First-principles data

* NH₂/NH-terminated amorphous Si₃N₄ (4.3 NH₂/nm², 4.3 NH/nm²), reaction N-H* + Ru(EtCp)(dmpd) → N-Ru(dmpd)* + EtCpH (Ru(EtCp)(dmpd) = (2,4-dimethylpentadienyl)(ethylcyclopentadienyl)ruthenium) at a full inhibitor layer of acetic acid (bound by AcOH + NH2* → C2H3O2* + NH3; 4.3 per nm²), less one molecule per cell,, cell footprint 1.16 nm²: optB88-vdW//r²SCAN+rVV10 (remark: not checked against measurements; its edge-sharing tetrahedra may be unusually reactive; one patch of a glass that a learned potential made; the slab has a lower form) ΔE, separated reactants → separated products 1.50 eV
* amorphous Ga-Zn oxide (Ga:Zn = 2:1), Zn atom (neighbours O at 1.93, 1.99 and 2.09 Å; H at 1.72 Å; nearest metal Zn at 2.71 Å; 1.72 Å from the defect) at interstitial H (charge -1; as H on metal; nearest metals Zn at 1.7 Å, Zn at 1.8 Å, Zn at 1.9 Å, Ga at 3.1 Å and Ga at 3.5 Å): LAK on r²SCAN geometries (remark: such values missed their lab check; a learned potential made the glass; usually not the lowest form at this charge; includes a lasting rearrangement of the glass) C_Q (e²qQ/h) of ⁶⁷Zn -16.2 MHz, asymmetry ηQ of the quadrupole coupling tensor 0.63